First-principles data

Au11Bi3 (space group Immm, no. 71)
functional: DFT-r2SCAN
heat of formation: 0.07 eV atom⁻¹